Calculated properties

Compound, Symmetry, Method, Result
Mg-Mn-Au compound MgMnAu6, "C2/m, no. 12", DFT-r2SCAN, N_3d(E_F) of Mn in states/(eV·Mn atom) 0.30; N_5d(E_F) of Au in states/(eV·Au atom) 0.073
AgAlGe2O6, C2/c, DFT-r2SCAN, compression modulus 57 GPa
Mg-Rh-Cu-Ag compound MgRhCuAg, "F-43m, no. 216", DFT-r2SCAN, 4d orbital population per Rh atom (occupied states) 8.9; occupied Rh 4d band center relative to the Fermi level -1.84 eV; 3d orbital population per Cu atom (occupied states) 9.8; occupied Cu 3d band center relative to the Fermi level -2.41 eV; 4d orbital population per Ag atom (occupied states) 9.8; occupied Ag 4d band center relative to the Fermi level -5.40 eV
CoSbS3, "Pnma, no. 62", DFT-r2SCAN, a-axis hole effective mass 0.66 m₀; m_h* (∥ b) 0.70 m₀; effective hole mass along the crystallographic c axis 0.88 m₀
K3OsN3 (potassium osmium nitride), "Cmcm, no. 63", DFT-r2SCAN, average QTAIM atomic volume of K 21.3 Å3; average QTAIM atomic volume of Os 23.9 Å3; average QTAIM atomic volume of N 21.3 Å3
Ba-Ca-In-Al compound Ba4CaInAl5, "P-6m2, no. 187", DFT-r2SCAN, absolute value of the nuclear quadrupole coupling constant of indium 90.9 MHz; position of the highest-frequency peak in the indium NQR spectrum 15.2 MHz
MgRh2PdB, P4/mmm, DFT-r2SCAN, V_zz(Mg) -0.34 ×10²¹ V/m²; electric field gradient asymmetry η at the magnesium nucleus 0.00; absolute value of the nuclear quadrupole coupling constant of magnesium 1.65 MHz; position of the highest-frequency peak in the magnesium NQR spectrum 0.495 MHz; V_zz(Rh) -5.18 ×10²¹ V/m²; electric field gradient asymmetry η at the rhodium nucleus 0.90
Li3CeS3 (lithium cerium sulfide), "R-3, no. 148", DFT-r2SCAN, V_zz(Li) -0.039 ×10²¹ V/m²; electric field gradient asymmetry η at the lithium nucleus 0.42; absolute value of the nuclear quadrupole coupling constant of lithium 0.038 MHz; position of the highest-frequency peak in the lithium NQR spectrum 0.019 MHz; V_zz(S) 1.48 ×10²¹ V/m²; electric field gradient asymmetry η at the sulfur nucleus 0.43
Nb-Ru-Pt compound Nb5Ru6Pt, "Immm, no. 71", DFT-r2SCAN, DOS(E_F) (with SOC) 0.66 per eV per atom; cohesive energy with SOC 6.44 eV per atom
double perovskite Sr2CaReO6, -, DFT-r2SCAN, average QTAIM atomic volume of Sr 16.6 Å3; average QTAIM atomic volume of Ca 11.0 Å3; average QTAIM atomic volume of Re 9.2 Å3; average QTAIM atomic volume of O 14.0 Å3
BaNb2O3(AsO4)2, R-3m, DFT-r2SCAN, m_e* (DOS) 1.7 m₀; N_c at 300 K 5.5e+19 per cm³; E_CB2 − E_CB1 0.24 eV; effective mass (holes) 4.5 m₀; density of states effective mass of holes 11 m₀; N_v at 300 K 9.7e+20 per cm³
CsCuNiCl6 (cesium copper nickel chloride), "C2, no. 5", DFT-HSE06, calculated minimum direct energy gap 1.09 eV
RbKMnBr4 (rubidium potassium manganese bromide), "P21/m, no. 11", r2SCAN+U+rVV10, volume per atom 34.5 Å^3/atom
La2As4O9, "P-1, no. 2", DFT-r2SCAN, 4p orbital population per As atom (occupied states) 1.8; centroid of the occupied As 4p PDOS (E_VBM = 0) -3.67 eV; 2p orbital population per O atom (occupied states) 4.9; centroid of the occupied O 2p PDOS (E_VBM = 0) -2.88 eV
Tl2CrUCl8 (thallium chromium uranium chloride), "P-1, no. 2", r2SCAN+U+rVV10, magnetic polarization J 0.20 T
Ti-Mo compound TiMo7, "P4/mmm, no. 123", DFT-r2SCAN, "bare intraband plasma frequency ħω_p 6.71 eV; minimum principal-axis bare plasma energy ħω_p,min 6.66 eV; lowest bulk plasmon energy 11.17 eV; localised surface plasmon Q factor (−ε_1/ε_2) for 633 nm light 0.14; opaque-surface solar absorptance α_sol 33 %; T_vis of a 10 nm film 15 %"